Simulation summary

Task: estimate the r2SCAN+U result for Ru2VO6 (P21).
Answer: volume per atom 10.3 Å^3/atom

Task: estimate the DFT-r2SCAN result for Al2S3 (Pbcn).
Answer: formation energy per atom -1.14 eV/atom
Experiment gives Al2S3 (P61) a formation enthalpy of -172.9 kcal/mol (298 K, combustion microbomb calorimetry).

Q: What does DFT-r2SCAN give for W₂Ni₃Si (P6₃/mmc) (remark: the magnetic order is undecided)?
A: The net magnetic moment μ is 0.26 μB/atom.

Q: What does DFT-r2SCAN give for MnTlAs (P4/nmm)?
A: The formation energy per atom is -0.31 eV/atom.

Q: What does DFT-r2SCAN give for Mo₃Mn (P4/nmm)?
A: The largest atomic magnetic moment is 3.47 μ_B, the μ0M is 0.00 T, the unsigned degree of spin polarisation at EF is 0.00 % and the E(lowest non-FM order) − E(FM) is -127 meV per magnetic atom.

Q: What does DFT-r2SCAN give for TiVCo (P4/nmm)?
A: The theoretical density is 6.46 g/cm^3, the E_coh is 4.86 eV/atom and the total density of states (TDOS) at EF is 0.53 per eV per atom.

Q: What does DFT-r2SCAN give for VNiSb (Pnma)?
A: The volume per atom is 15.8 Å^3/atom.

Q: What does DFT-r2SCAN give for La₂Rh₃Bi₂ (I2₁3)?
A: The calculated bandgap energy is 0.00 eV.

Q: What does r2SCAN+U+rVV10 give for FeGeF₇ (C222₁)?
A: The formation energy per atom is -2.57 eV/atom.

Q: What does rev-vdW-DF2 give for molybdenite (MoS₂) (P6₃/mmc)?
A: The theoretical density is 4.95 g/cm^3 and the energy above the lowest-energy combination of other phases is -291 meV atom⁻¹.
As measured, MoS2 (P63/mmc) has a density of 5060 kg/m³ (hexagonal, 298 K).

Q: What does r2SCAN+U give for Ho₂Cr₂O₇ (I4₁/a)?
A: The volume per atom is 11.0 Å^3/atom.

Task: estimate the DFT-r2SCAN result for TiGeO₄ (Cmmm).
Answer: formation energy per atom -2.56 eV/atom

Q: What does a learned potential, on a structure that the potential relaxed and DFT didn't give for Li₂SrNiCuN₂ (Amm2)?
A: The volume of the MLFF-optimized structure without DFT optimization is 13.48 Å^3/atom, the E_f (MLIP energy and geometry, not DFT-relaxed) is -0.418 eV/atom and the energy relative to competing phases from a machine-learning potential, on a geometry optimized with the potential but not with DFT is 18 meV atom⁻¹.

Q: What does r2SCAN+U+rVV10 give for SnO2 (P-31m)?
A: The formation energy per atom is -1.88 eV/atom.
As measured, SnO2 (rutile, P42/mnm) has a formation enthalpy of -138.8 kcal/mol.

Task: estimate the r2SCAN+rVV10 result for Ag₂InAs (F-43m).
Answer: net magnetic moment μ 0.00 μB/atom

Task: estimate the r2SCAN+rVV10 result for BNO₄ (P2₁/c).
Answer: net magnetic moment μ 0.00 μB/atom